DFT results

Ba3AgSb2O9 (P-3m1), neutral Ag-on-Sb antisite, 45-atom cell, from the pure elements by r²SCAN+D4 (remark: doubtful: a missing or small moment may come from starting with too little spin, or none) => defect formation enthalpy ΔH$_{f}$ 5.16 eV
Cu3TaS3Te (R3m), neutral O interstitial, 32-atom cell, from the pure elements by hybrid DFT (HSE06) => defect formation enthalpy ΔH$_{f}$ -0.55 eV